Compound & Case & Theory & Remark & Oxygen-17 quadrupolar coupling C_Q [MHz] \\
\hline
amorphous In-Ga-Zn oxide (In:Ga:Zn = 2:3:1) & O atom (bonded to 1 In and 2 Ga at 1.80 to 2.10 Å), defect-free, quenched sample 6 & LAK on r2SCAN geometries & such values missed their lab check; a learned potential made the glass & 4.40 \\
a-InGaO (In:Ga = 1:1) & O atom (bonded to 2 In and 1 Ga; 2.89 Å from the defect) at an O vacancy (charge +2; the missing O was bonded to 1 In and 2 Ga; nearest metals Ga at 1.8 Å, In at 1.9 Å, Ga at 2.9 Å, Ga at 3.2 Å and In at 3.7 Å) & LAK on r2SCAN geometries & such values missed their lab check; a learned potential made the glass & 4.99 \\
amorphous Ga-Zn oxide (Ga:Zn = 1:2) & O atom (bonded to 4 Zn; 3.53 Å from the defect) at an O vacancy (charge 0; the missing O was bonded to 1 Ga and 2 Zn; nearest metals Zn at 1.3 Å, Ga at 1.6 Å, Zn at 2.2 Å, Zn at 3.4 Å and Ga at 3.4 Å) & LAK on r2SCAN geometries & such values missed their lab check; a learned potential made the glass & 1.16 \\
amorphous oxide with a metal composition of In:Ga:Zn = 4:1:1 & O atom (bonded to 3 In; 3.94 Å from the defect) at interstitial H (charge -1; as H on metal; nearest metals Zn at 1.8 Å, In at 1.8 Å, Zn at 3.2 Å, Ga at 3.4 Å and Ga at 3.7 Å) & HSE06 on r2SCAN geometries & such values missed their lab check; a learned potential made the glass; usually not the lowest form at this charge; includes a lasting rearrangement of the glass & 4.27 \\
amorphous In-Ga-Zn oxide (In:Ga:Zn = 1:1:4) & O atom (bonded to 1 In, 1 Ga and 2 Zn at 1.85 to 2.09 Å), defect-free, quenched sample 6 & r2SCAN with semicore states & such values missed their lab check; a learned potential made the glass & 2.29 \\
a-InGaO (In:Ga = 3:1) & O atom (bonded to 4 In; 3.11 Å from the defect) at interstitial H (charge +1; as a hydroxyl; nearest metals In at 2.4 Å, In at 2.6 Å, In at 2.6 Å, In at 2.8 Å and In at 2.9 Å) & HSE06 on r2SCAN geometries & such values missed their lab check; a learned potential made the glass & 1.88 \\
amorphous oxide with a metal composition of In:Ga:Zn = 4:2:3 & O atom (bonded to 2 In, 1 Ga and 1 Zn; 2.94 Å from the defect) at an O vacancy holding one H (charge -1; as H on metal; the missing O was bonded to 1 In, 1 Ga and 1 Zn; nearest metals Ga at 1.8 Å, Zn at 2.5 Å, In at 2.6 Å, Zn at 3.0 Å and In at 3.5 Å) & LAK on r2SCAN geometries & such values missed their lab check; a learned potential made the glass; it may ionize in a larger cell; metals trap two of the electrons, and in HSE06 such forms are almost never as stable as charge +1; the sign means little, as η is near 1 & -1.95 \\
a-GaZnO (Ga:Zn = 1:1) & O atom (bonded to 1 Ga and 2 Zn; 3.33 Å from the defect) at an O vacancy holding two H (charge 0; as two H on metals; the missing O was bonded to 2 Ga and 1 Zn; nearest metals Ga at 1.8 Å, Ga at 1.9 Å, Zn at 2.4 Å, Zn at 2.6 Å and Ga at 3.4 Å) & LAK on r2SCAN geometries & such values missed their lab check; a learned potential made the glass; includes a lasting rearrangement of the glass & 4.63 \\
amorphous In-Ga-Zn oxide (In:Ga:Zn = 1:3:6) & O atom (bonded to 1 In, 1 Ga and 1 Zn at 1.82 to 2.06 Å) (the 2nd highest in coupling of 3 such), defect-free, quenched sample 7 & LAK on r2SCAN geometries & such values missed their lab check; a learned potential made the glass & 4.95 \\
amorphous oxide with a metal composition of In:Ga:Zn = 1:4:1 & O atom (bonded to 1 In and 2 Ga at 1.86 to 2.11 Å), defect-free, quenched sample 7 & r2SCAN with semicore states & such values missed their lab check; a learned potential made the glass & 5.61 \\
amorphous Ga-Zn oxide (Ga:Zn = 2:1) & O atom (bonded to 2 Ga and 2 Zn; 3.87 Å from the defect) at interstitial H (charge +1; as a hydroxyl; nearest metals Ga at 2.3 Å, Ga at 2.6 Å, Ga at 2.7 Å, Ga at 3.1 Å and Ga at 3.3 Å) & LAK on r2SCAN geometries & such values missed their lab check; a learned potential made the glass; includes a lasting rearrangement of the glass & 3.29 \\
amorphous oxide with a metal composition of In:Ga:Zn = 2:1:2 & O atom (bonded to 1 In and 3 Zn; 3.55 Å from the defect) at an O vacancy with one H 2.2 Å away (charge -1; as H on metal; the missing O was bonded to 3 In and 1 Ga; the metals nearest to the vacant site are Ga at 1.6 Å, In at 2.2 Å, In at 2.5 Å, In at 2.5 Å and Ga at 3.4 Å) & LAK on r2SCAN geometries & such values missed their lab check; a learned potential made the glass; it may ionize in a larger cell; metals trap two of the electrons, and in HSE06 such forms are almost never as stable as charge +1; the sign means little, as η is near 1 & 2.32 \\
amorphous In-Ga oxide (In:Ga = 2:1) & O atom (bonded to 2 In and 1 Ga; 2.74 Å from the defect) at an O vacancy (charge +2; the missing O was bonded to 2 In and 1 Ga; nearest metals In at 2.2 Å, In at 2.2 Å, Ga at 2.9 Å, In at 3.1 Å and Ga at 3.2 Å) & HSE06 on r2SCAN geometries & such values missed their lab check; a learned potential made the glass & 5.45 \\
a-InZnO (In:Zn = 1:5) & O atom (bonded to 1 In and 2 Zn; 2.82 Å from the defect) at interstitial H (charge -1; as H on metal; nearest metals Zn at 1.7 Å, Zn at 1.7 Å, Zn at 2.1 Å, Zn at 2.6 Å and In at 3.1 Å) & LAK on r2SCAN geometries & such values missed their lab check; a learned potential made the glass; usually not the lowest form at this charge & -2.90 \\
a-InZnO (In:Zn = 1:3) & O atom (bonded to 3 In and 1 Zn; to 2 In and 2 Zn without the defect; 2.99 Å from the defect) at an O vacancy holding two H (charge 0; as two H on metals; the missing O was bonded to 3 In and 1 Zn; nearest metals In at 1.7 Å, Zn at 2.3 Å, In at 2.4 Å, In at 2.7 Å and In at 3.6 Å) & LAK on r2SCAN geometries & such values missed their lab check; a learned potential made the glass & 2.46 \\
amorphous In-Ga oxide (In:Ga = 1:2) & O atom (bonded to 1 In and 2 Ga; 2.42 Å from the defect) at interstitial H (charge -1; as H on metal; nearest metals Ga at 1.6 Å, In at 2.5 Å, Ga at 2.7 Å, Ga at 2.8 Å and In at 3.5 Å) & HSE06 on r2SCAN geometries & such values missed their lab check; a learned potential made the glass; usually not the lowest form at this charge; includes a lasting rearrangement of the glass & 6.73 \\
a-InZnO (In:Zn = 2:1) & O atom (bonded to 3 In; 2.82 Å from the defect) at an O vacancy (charge +2; the missing O was bonded to 3 In and 1 Zn; nearest metals In at 2.3 Å, Zn at 2.4 Å, In at 2.7 Å, In at 2.8 Å and In at 3.0 Å) & LAK on r2SCAN geometries & such values missed their lab check; a learned potential made the glass; includes a lasting rearrangement of the glass & 3.90 \\
amorphous In-Ga-Zn oxide (In:Ga:Zn = 5:1:6) & O atom (bonded to 1 In, 1 Ga and 2 Zn; to 1 In and 3 Zn without the defect; 3.45 Å from the defect) at an O vacancy holding two H (charge 0; as two H on metals; the missing O was bonded to 4 Zn; nearest metals Zn at 1.9 Å, Zn at 1.9 Å, Zn at 1.9 Å, Zn at 2.2 Å and Ga at 3.5 Å) & LAK on r2SCAN geometries & such values missed their lab check; a learned potential made the glass & 2.29 \\
a-InZnO (In:Zn = 1:2) & O atom (bonded to 1 In and 3 Zn; to 2 In and 2 Zn without the defect; 1.75 Å from the defect) at interstitial H (charge -1; as a hydroxyl; nearest metals Zn at 2.4 Å, Zn at 2.4 Å, In at 2.6 Å, In at 2.7 Å and Zn at 2.7 Å) & HSE06 on r2SCAN geometries & such values missed their lab check; a learned potential made the glass; it may ionize in a larger cell; metals trap two of the electrons, and in HSE06 such forms are almost never as stable as charge +1; includes a lasting rearrangement of the glass & 1.24 \\
amorphous oxide with a metal composition of In:Ga:Zn = 1:1:2 & O atom (bonded to 4 Zn at 1.93 to 2.06 Å), defect-free, quenched sample 8 & LAK on r2SCAN geometries & such values missed their lab check; a learned potential made the glass & -2.53 \\
amorphous oxide with a metal composition of In:Ga:Zn = 10:1:1 & O atom (bonded to 3 In and 1 Zn; 2.68 Å from the defect) at interstitial H (charge -1; as H on metal; nearest metals In at 1.9 Å, In at 2.2 Å, Ga at 2.9 Å, Zn at 2.9 Å and In at 3.1 Å) & HSE06 on r2SCAN geometries & such values missed their lab check; a learned potential made the glass; usually not the lowest form at this charge & 3.82 \\
a-InZnO (In:Zn = 1:1) & O atom (bonded to 1 In and 3 Zn at 2.04 to 2.14 Å), defect-free, quenched sample 6 & r2SCAN with semicore states & such values missed their lab check; a learned potential made the glass & -2.52 \\
amorphous oxide with a metal composition of In:Ga:Zn = 3:1:1 & O atom (bonded to 2 In, 1 Ga and 1 Zn; 3.60 Å from the defect) at an O vacancy (charge +2; the missing O was bonded to 1 In and 2 Ga; nearest metals Ga at 2.1 Å, Ga at 2.2 Å, In at 2.8 Å, In at 3.4 Å and In at 3.5 Å) & LAK on r2SCAN geometries & such values missed their lab check; a learned potential made the glass & 3.49 \\
amorphous In-Ga-Zn oxide (In:Ga:Zn = 2:1:1) & O atom (bonded to 2 In and 1 Zn; to 3 In and 1 Zn without the defect; 3.37 Å from the defect) at an O vacancy (charge +2; the missing O was bonded to 1 In and 2 Ga; nearest metals Ga at 1.7 Å, Ga at 2.2 Å, In at 2.3 Å, Zn at 3.1 Å and In at 3.3 Å) & LAK on r2SCAN geometries & such values missed their lab check; a learned potential made the glass; includes a lasting rearrangement of the glass & 2.83 \\